InBi2 (P21/m)
functional: r2SCAN+rVV10
ε′(633 nm): -7.7
imaginary permittivity ε″ at 633 nm: 31

Ca2AuAs2 (C2/m)
functional: DFT-r2SCAN
absorption cross section per unit volume of a small sphere in water from 400 to 700 nm: 11 μm²/μm³
absorption cross section per unit volume of a small sphere in water from 700 to 1350 nm: 2.5 μm²/μm³